| compound | symmetry | method | result |
|---|---|---|---|
| CuNbBr₃Cl₃ | R3 | r2SCAN with spin-orbit coupling | VBM spin splitting (r2SCAN) 2 meV; r2SCAN-calculated Rashba SOC parameter α of the VB edge 0.03 eV Å; CBM spin splitting (r2SCAN) 9 meV; r²SCAN conduction-band-edge Rashba constant 0.05 eV Å; proportion of conduction band edge spin polarization along one axis, r2SCAN meta-GGA 81 % |
| LiMgHfH₅ | R3m | r²SCAN | ρ_calc 4.82 g cm⁻³; formation energy ΔEcp relative to the most competing phases 55 meV/atom; cohesive energy Ec 3.04 eV/atom; electronic density of states at the Fermi level N(EF) 0.09 per eV per atom |